Simulation summary

Crystal, Symmetry, Case, Theory, Remark, Result
SrZnO2, R-3m, "+2% biaxial strain in the (10-10) plane, other dimensions held", r²SCAN, -, lowest optical phonon at the zone centre (negative if imaginary) 113.3 cm⁻¹; mean electronic relative permittivity 3.146; long-wavelength refractive index (mean over directions) 1.774
Hf2Mo2CN2, Imm2, on the lattice of Hf2Nb2CN2, PET-OMat-S (machine-learned potential), -, lowest optical phonon at the zone centre (negative if imaginary) 63.55 cm⁻¹
Ba3O2S, P-3m1, -, MACE-MPA-0 (machine-learned potential), -, lowest optical phonon at the zone centre (negative if imaginary) 37.47 cm⁻¹
ordered Cd0.25Zn0.75Se, "P-43m, no. 215", -, GGA-PBEsol, -, lowest optical phonon at the zone centre (negative if imaginary) 51.73 cm⁻¹; mean lattice thermal conductivity at 300 K 8.921 W/(m K); mean lattice thermal conductivity at 300 K with a single isotope of each element 9.162 W/(m K)
AuLiPd6Pt4, "I4/mmm, no. 139", -, GGA-PBEsol, -, lowest optical phonon at the zone centre (negative if imaginary) 58.16 cm⁻¹
WCuAl, Fmmm, -, SevenNet-0 (machine-learned potential), doubtful: it relaxed to a cell whose proportions differ from the given one's by over 8%, lowest optical phonon at the zone centre (negative if imaginary) 43.24 cm⁻¹
ordered FeAl1.5Ga0.5, "C2, no. 5", under biaxial strain of +1% in the (001) plane, CHGNet 0.3.0 (machine-learned potential), -, lowest optical phonon at the zone centre (negative if imaginary) 58.17 cm⁻¹
CuAgMnSiTe4, I-4, -, PET-OMat-S (machine-learned potential), -, lowest optical phonon at the zone centre (negative if imaginary) 42.22 cm⁻¹
TiHfSi, "Ima2, no. 46", -, PET-OMat-S (machine-learned potential), -, lowest optical phonon at the zone centre (negative if imaginary) 116.4 cm⁻¹
Ag3Al, Imm2, -, PET-OMat-S (machine-learned potential), -, lowest optical phonon at the zone centre (negative if imaginary) 55.87 cm⁻¹
Ga2ZnMgBa, "I-4m2, no. 119", +2% axial strain in the [110] direction, r²SCAN, -, lowest optical phonon at the zone centre (negative if imaginary) 83.98 cm⁻¹
zinc-blende InSb, -, "uniaxial [110] strain of +3.6%, laterally clamped", GAM, -, lowest optical phonon at the zone centre (negative if imaginary) 141.4 cm⁻¹
AlCuMg2Se4, "I-42m, no. 121", under biaxial strain of +1.5% in the (100) plane, PET-OMAD-S (machine-learned potential), -, lowest optical phonon at the zone centre (negative if imaginary) 64.47 cm⁻¹
AgCoTe4, "P2/m, no. 10", external pressure of 1.5 GPa, r²SCAN, -, lowest optical phonon at the zone centre (negative if imaginary) 61.79 cm⁻¹
ThSrBr6, "R-3, no. 148", -, PET-MAD-S 1.6 (machine-learned potential), -, lowest optical phonon at the zone centre (negative if imaginary) 39.09 cm⁻¹
B4N2PAs, "R3m, no. 160", "uniaxial [11-20] strain of +2.4%, laterally clamped", r²SCAN, -, lowest optical phonon at the zone centre (negative if imaginary) 158.8 cm⁻¹